Simulation summary

At the r2SCAN+U+rVV10 level, Br2 Co1 H2 (C2/m, no. 12) shows an in-plane conduction-band effective mass of 9.0 m0, an electron density-of-states effective mass of 15 m0, a conduction-band effective DOS at 300 K of 1.4e+21 cm⁻³, a gap to the next-higher conduction band in the same spin channel of 0.39 eV, an energy of the opposite-spin conduction band minimum above the CBM of 2.19 eV and a hole effective mass of 2.3 m0.

According to r2SCAN+rVV10, Cl4 H1 Pu1 (P-1, no. 2) has an in-plane conduction-band effective mass of 28 m0, an electron density-of-states effective mass of 12 m0, a conduction-band effective DOS at 300 K of 1.1e+21 cm⁻³, a gap to the next-higher conduction band in the same spin channel of 0.00 eV, an energy of the opposite-spin conduction band minimum above the CBM of 1.62 eV and a hole effective mass parallel to the layers of 47 m0.

At the r2SCAN+rVV10 level, silver fluorosulfonate (C2/m, no. 12) shows an in-plane conduction-band effective mass of 0.57 m0, an electron density-of-states effective mass of 0.55 m0, a conduction-band effective DOS at 300 K of 1e+19 cm⁻³, a ΔE to next CB of 2.48 eV, a hole effective mass of 4.4 m0 and a hole effective mass parallel to the layers of 3.1 m0.

At the r2SCAN+rVV10 level, AuSbS2 (P-1) shows an in-plane conduction-band effective mass of 0.51 m0, an electron density-of-states effective mass of 0.74 m0, a conduction-band effective DOS at 300 K of 1.6e+19 cm⁻³, a ΔE to next CB of 0.83 eV, a hole effective mass of 0.77 m0 and a hole effective mass parallel to the layers of 0.55 m0.

At the r2SCAN+rVV10 level, AuPuBr4 (C2/c) shows an in-plane conduction-band effective mass of 39 m0, an electron density-of-states effective mass of 18 m0, a conduction-band effective DOS at 300 K of 1.8e+21 cm⁻³, a gap to the next-higher conduction band in the same spin channel of 0.00 eV, a m*_DOS,h of 29 m0 and an effective DOS Nv (T = 300 K) of 3.8e+21 cm⁻³.

According to r2SCAN+rVV10, Ca1 S4 Si1 Sn1 (P21/m, no. 11) has an in-plane conduction-band effective mass of 0.83 m0, an electron density-of-states effective mass of 1.4 m0, a conduction-band effective DOS at 300 K of 4.1e+19 cm⁻³, a ΔE to next CB of 0.28 eV, a hole effective mass of 0.71 m0 and a hole effective mass parallel to the layers of 0.72 m0.

At the r2SCAN+U+rVV10 level, BaSn2VCl8 (P-1) shows an in-plane conduction-band effective mass of 1.2 m0, an electron density-of-states effective mass of 2.5 m0, a conduction-band effective DOS at 300 K of 1e+20 cm⁻³, a gap to the next-higher conduction band in the same spin channel of 0.12 eV, a m*_DOS,h of 19 m0 and an effective DOS Nv (T = 300 K) of 2.1e+21 cm⁻³.

At the r2SCAN+rVV10 level, CaPS4 (P-1) shows an in-plane conduction-band effective mass of 1.7 m0, an electron density-of-states effective mass of 3.3 m0, a conduction-band effective DOS at 300 K of 1.5e+20 cm⁻³, a ΔE to next CB of 0.36 eV, a hole effective mass of 3.6 m0 and a hole effective mass parallel to the layers of 3.9 m0.